r2SCAN+rVV10 run on bulk crystalline CrF3 in R-3c, etch reaction CrF3(s) + 2 HCl(g) → CrFCl2(g) + 2 HF(g) finished: energy of the overall reaction per atom removed = 3.52 eV
ωB97M-V//r2SCAN+rVV10 run on fluorinated monoclinic HfO2(-111), with 18.3 F per nm², reaction Hf* + 4 F* + H2O(g) → Hf vacancy + HfF3(OH)(g) + HF(g) at a top Hf atom (originally bonded to 6 F; already out on the surface, 6.3 Å from its lattice site), in a rebuilt form of the surface, 1.31 nm² cell (remark: r2SCAN+rVV10 missed its lab check on which materials etch; the surface has many rebuilt forms, and lower ones may exist; the surface is metastable, as it has a lower form) finished: energy of the overall reaction per atom removed = 3.04 eV
RPBE//r2SCAN+rVV10 run on fluorinated anatase TiO2(101), with 10.3 F per nm², reaction Ti* + 4 F* + 4 SiI4(g) → Ti vacancy + TiI4(g) + 4 SiFI3(g) at a top Ti atom (originally bonded to 4 O and 2 F), 1.16 nm² cell (remark: r2SCAN+rVV10 missed its lab check on which materials etch) finished: energy of the overall reaction per atom removed = 0.54 eV
ωB97M-V//r2SCAN+rVV10 run on (11-20)-oriented α-AlF3, reaction Al* + 3 F* + 3 HCOOH(g) → Al vacancy + Al(HCOO)3(g) + 3 HF(g) at a top Al atom (originally bonded to 5 F), 1.39 nm² surface cell (remark: r2SCAN+rVV10 missed its lab check on which materials etch) finished: energy of the overall reaction per atom removed = 3.87 eV
rev-vdW-DF2//r2SCAN+rVV10 run on GaF3(01-12) at its sixfold site, reaction Ga* + 3 F* + 2 HNMe2(g) → Ga vacancy + GaF(NMe2)2(g) + 2 HF(g) at a top Ga atom (originally bonded to 6 F), 2.01 nm² cell (remark: r2SCAN+rVV10 missed its lab check on which materials etch) finished: energy of the overall reaction per atom removed = 4.31 eV
rev-vdW-DF2//r2SCAN+rVV10 run on bulk CdF2 in Fm-3m, etch reaction CdF2(s) + 2 HI(g) → CdI2(g) + 2 HF(g) (remark: only r2SCAN+rVV10 has a lab check's verdict) finished: energy of the overall reaction per atom removed = 0.18 eV
rev-vdW-DF2//r2SCAN+rVV10 run on β-ZrF4(100) with one ZrF4 adunit, reaction Zr* + 4 F* + 3 Ga(NMe2)3(g) → ZrF(NMe2)3(g) + 3 GaF(NMe2)2(g) at the added Zr atom (originally bonded to 6 F), 1.54 nm² surface cell (remark: r2SCAN+rVV10 missed its lab check on which materials etch) finished: energy of the overall reaction per atom removed = 2.66 eV
r2SCAN+rVV10 run on CuCl(110), reaction Cu* + Cl* + Hacac(g) → Cu vacancy + Cu(acac)(g) + HCl(g) at a top Cu atom (originally bonded to 3 Cl), 1.60 nm² surface cell (remark: this method missed its lab check on which materials etch; the whole slab distorted, so it may not be the real surface) finished: energy of the overall reaction per atom removed = 3.10 eV